We ran ωB97M(2)//PBE0-D3(BJ) on the gas-phase reaction CH2NCCH → CH2N + CHC (remark: not checked against measurements) and found that its ΔHr(T = 298 K) is 454.8 kJ mol⁻¹. We ran optB88-vdW//r²SCAN+rVV10 on the reaction Ru(EtCp)2 → C14H17Ru* + H* (by C-H scission; Ru(EtCp)2 = bis(ethylcyclopentadienyl)ruthenium) at a full inhibitor layer of pivalic acid (bound by tBuCOOH → C5H9O2* + ½ H2; 3.8 per nm²), less one molecule per cell, on bare Ru(0001) slab (slab cell with a surface area of 1.57 nm²) (remark: not checked against measurements; a higher saddle may lie on the way; an unconfirmed saddle; the inhibitors move aside, over an unknown barrier) and found that its ΔETS (vs. separated reactants) is 0.37 eV, its activation energy from the adsorbed state is 1.18 eV and its ΔE‡ shift of the TS level by the inhibitor (inhibited − uninhibited, best site on each) is 2.04 eV. When gaseous GeH3(SMe)⁻ (doublet, anion of: (methanethiolato)germane) is calculated with ωB97X-D3(BJ) (remark: the ion is at best metastable), the minimum Ge–H distance between central atom and ligand is 1.571 angstrom, the longest Ge(center)–H(ligand) distance is 1.637 angstrom, the r(Ge-S) is 2.573 angstrom, the H-Ge-H bond angle (min.) is 99 degrees, the ∠(H–Ge–H)_max is 103 degrees and the smallest H–Ge–S bond angle is 93 degrees. We ran transition-state theory on rev-vdW-DF2//r²SCAN+rVV10 on the reaction RuCpEt(CO)2 → Ru(C5H5)Et(CO)* + CO (RuCpEt(CO)2 = dicarbonyl(cyclopentadienyl)(ethyl)ruthenium) on AlN(0001) with 75% of the surface Al atoms bearing NH2 and 25% bearing NH3 (A = 1.00 nm², P = 10 Pa) (remark: not checked against measurements; the polar slab has an unscreened field) and found that its Arrhenius activation energy for desorption of the gaseous product at 250 °C is 0.09 eV and its decadic logarithm of the rate constant for release of the gaseous product from the surface in s⁻¹ at 250 °C is 12.7.